elementary step CHCHCCH2O* + * → CCHCCH2O* + H* on Ru(10-11) by r2SCAN+rVV10//rev-vdW-DF2 (remark: not checked against measurements) → ΔrE for separately adsorbed species -0.23 eV
Mo(110) bearing 3.6 terrace Br per nm², etch step *MoBr3 + *Br → MoBr4(g) (the Mo is an adatom, and takes Br from the terrace), 1.12 nm² cell by r2SCAN+rVV10 (remark: not checked against measurements; the initial surface has a lower form; the open-shell product is less sure) → ΔE_rxn including desorption of the products 6.23 eV